Computed values

Formula & Symmetry & System & Theory & Remark & Substitution energy [eV] \\
\hline
Co4IrTa & F-43m & Zn at the Co position, 1 of 16 replaced & DFT-r2SCAN & doubtful & 0.16 \\
Al6ZrSc2 & P6/mmm & Ta at the Zr position, 1 of 6 replaced & DFT-PBEsol & - & 1.36 \\
Fe2UP2 & I4/mmm & Zr at the U position, 1 of 5 replaced & DFT-r2SCAN & doubtful: it includes the strain energy of another functional's geometry & -1.05 \\
Mg2Si & Fm-3m & Pd substituting for Mg, 1 in 32 & r²SCAN+rVV10 & doubtful: it includes the strain energy of another functional's geometry & 0.67 \\
Ga2Se2Te & I41md & As substituting for Te, 1 in 6 & DFT (LDA) & doubtful: it includes the strain energy of another functional's geometry & 1.47 \\
CoCaSi & P4/nmm & Au at the Co position, 1 of 8 replaced & DFT-PBEsol & - & 0.71 \\
Ga2Sc5Si & Fmmm & Mg at the Sc position (11-fold site), 1 of 20 replaced & DFT-r2SCAN & - & 0.70 \\
Ga2IrCr & Fm-3m & Ge at the Ga position, 1 of 16 replaced & r²SCAN+rVV10 & doubtful: it includes the strain energy of another functional's geometry & 0.91 \\
strontium pyrotantalate & Cmcm & Br at the O position (site 4 of 5), 1 of 28 replaced & MACE-MPA-0 (machine-learned potential) & - & 3.72 \\
SnPd4Ca2Ge3 & P-4m2 & Si at the Ge position (4-fold site), 1 of 12 replaced & MS1 & doubtful: it includes the strain energy of another functional's geometry & 0.35 \\
Au2Pd3Cr & P2/m & Ag at the Pd position (next to 6 Au, 2 Cr and 4 Pd), 1 of 12 replaced & DFT (LDA) & doubtful: it includes the strain energy of another functional's geometry & 0.23 \\
Sn2ZnCdRb4 & C2/m & Ag at the Zn position, 1 of 4 replaced & SevenNet-l3i5+D3(BJ) (machine-learned potential) & - & 0.11 \\
Zn2Hg2S3Te & Pm & Sb at the Te position (next to 3 Hg and 1 Zn), 1 of 4 replaced & PBEsol+D3(BJ) & doubtful: it includes the strain energy of another functional's geometry & 0.71 \\
ZnBeS2 & Pna2_1 & Al at the Zn position, 1 of 8 replaced & DFT-PBEsol & - & 1.58 \\
β-diarsenic tritelluride & R-3m & Ca at the Te position (6-fold site), 1 of 21 replaced & rVV10 & - & -0.94 \\
AlAu & I4/mcm & Zn at the Al position, 1 of 16 replaced & optPBE-vdW & doubtful: it includes the strain energy of another functional's geometry & 0.66 \\
A15 triniobium aluminide & - & Re at the Nb position, 1 of 24 replaced & PET-OMat-S (machine-learned potential) & - & -0.45 \\
Cd3Zn4Se7 & R3 & In substituting for Cd, 1 in 6 & r²SCAN+D4 & doubtful: it includes the strain energy of another functional's geometry & 1.25 \\
AgSr2GeSi2 & Fmmm & Al at the Si position, 1 of 8 replaced & DFT-PBEsol & - & 0.50 \\
Pd3ZnIn2 & P4/mmm & Ni substituting for Pd (next to 4 In, 6 Pd and 4 Zn), 1 in 12 & DFT-HSE06 & doubtful: it includes the strain energy of another functional's geometry & 1.15 \\
GaPt2Ti & Pmmn & Zn at the Ga position, 1 of 8 replaced & DFT-PBEsol & - & 0.09 \\
La2BiO2 & I4/mmm & B substituting for O, 1 in 10 & DFT-PBEsol & - & 8.16 \\
In3Ir2Ti3 & P-62m & Sc at the Ti position, 1 of 9 replaced & DFT-PBEsol & - & -0.34 \\
InBiAg2S4 & Pmn2_1 & Sn at the In position, 1 of 4 replaced & BEEF-vdW & doubtful: it includes the strain energy of another functional's geometry & 0.93 \\
Hf2MgC & R-3m & Si at the C position, 1 of 13 replaced & DFT-HSE06 & - & 2.70 \\
TlSe-type InGaTe2 & I4/mcm & Se substituting for Ga, 1 in 8 & DFT (LDA) & - & 1.74 \\
CrCsSe2 & R-3m & P at the Se position, 1 of 14 replaced & PET-OMat-S (machine-learned potential) & - & 1.57 \\
tantalum disilicide & P3_212 & W at the Si position, 1 of 18 replaced & OFR2 & doubtful: it includes the strain energy of another functional's geometry & 2.42 \\
La3BiO6 & R-3 & Sr substituting for La, 1 in 12 & DFT-PBEsol & - & 2.48 \\
double perovskite FeCa2SbO6 & - & Mn at the Fe position, 1 of 4 replaced & DFT-HSE06 & not the ground state & -0.11 \\
Rb2SeCl6 & Fm-3m & W at the Se position, 1 of 4 replaced & DFT-r2SCAN & doubtful: the run may have ended in a false, metastable or unconverged electronic or spin state & -2.89 \\
TlCr5Se8 & P-1 & Ni substituting for Cr (site 1 of 3), 1 in 10 & DFT-PBEsol & - & 0.77 \\